{"formula": "tetragonal TlGd(PO4)2", "sg": "I-4m2, #119", "xc": "DFT-r2SCAN", "mean Bader charge on thallium atoms [e]": 1.88, "mean Bader charge on gadolinium atoms [e]": 2.28, "mean Bader charge on phosphorus atoms [e]": 3.87, "mean Bader charge on oxygen atoms [e]": -1.49}
{"formula": "YScN2", "sg": "R-3m", "xc": "DFT-r2SCAN", "mean Bader charge on yttrium atoms [e]": 1.94, "mean Bader charge on scandium atoms [e]": 1.90, "mean Bader charge on nitrogen atoms [e]": -1.92}
{"formula": "trigonal Li2Pd3Ge (lithium palladium germanide)", "sg": "P-3m1, #164", "xc": "DFT-r2SCAN", "mean Bader charge on lithium atoms [e]": 0.85, "mean Bader charge on palladium atoms [e]": -0.65, "mean Bader charge on germanium atoms [e]": 0.25}
{"formula": "monoclinic AsSAt", "sg": "P21/c, #14", "xc": "r2SCAN+rVV10", "mean Bader charge on arsenic atoms [e]": 0.70, "mean Bader charge on sulfur atoms [e]": -0.58, "mean Bader charge on astatine atoms [e]": -0.12}
{"formula": "Tl2Ba2CuO6", "sg": "Cmce", "xc": "r2SCAN+U", "mean Bader charge on thallium atoms [e]": 1.40, "mean Bader charge on barium atoms [e]": 1.56, "mean Bader charge on copper atoms [e]": 1.10, "mean Bader charge on oxygen atoms [e]": -1.17}
{"formula": "orthorhombic Cs3Pb2Cl4F3", "sg": "Imm2, #44", "xc": "r2SCAN+rVV10", "mean Bader charge on cesium atoms [e]": 0.88, "mean Bader charge on lead atoms [e]": 1.46, "mean Bader charge on chlorine atoms [e]": -0.78, "mean Bader charge on fluorine atoms [e]": -0.82}
{"formula": "PtZnSn", "sg": "F-43m", "xc": "DFT-r2SCAN", "mean Bader charge on platinum atoms [e]": -1.31, "mean Bader charge on zinc atoms [e]": 0.52, "mean Bader charge on tin atoms [e]": 0.79}
{"formula": "hexagonal Zr-Ru-Rh-Ga compound Zr3Ru2RhGa3", "sg": "P-62m, #189", "xc": "DFT-r2SCAN", "mean Bader charge on zirconium atoms [e]": 1.56, "mean Bader charge on ruthenium atoms [e]": -1.56, "mean Bader charge on rhodium atoms [e]": -1.23, "mean Bader charge on gallium atoms [e]": -0.11}